Computed values

When PbCdF4 [No. 123] is calculated with PBE, the lowest ω_opt(Γ) (< 0 if imaginary) is 74.29 cm-1.